crystal & case & functional & remark & activation barrier relative to the adsorbed state [eV] & apparent activation energy (TS relative to the separated reactants) [eV] & reverse activation energy from the adsorbed products [eV] & overall activation energy, largest rise from any state to a later one, with desorption included [eV] \\
\hline
α-cristobalite SiO2(101) with 4.9 single silanols per nm² & reaction O-InMe2* + H2O + H2O → O-InMe(OH)* + CH4 + H2O (co-reactant's ligand exchange; following O-H* + InMe3 → O-InMe2* + CH4; the grafted In is bonded to one O and one OH of the surface), 1.63 nm² cell & ωB97M-V//r²SCAN+rVV10 with a CCSD(T) cluster correction & r2SCAN+rVV10 missed its lab check on barriers & 1.41 & 0.18 & 2.05 & 1.41 \\